compound  space group  functional  remark  mixing energy relative to CaAu2GeS2Se2 and CaAg2GeS2Se2 in the C2 structure [meV atom⁻¹]
monoclinic Au3AgCa2Ge2S4Se4  P2  r²SCAN  doubtful: the cell and its end members may not have kept one structure  5.638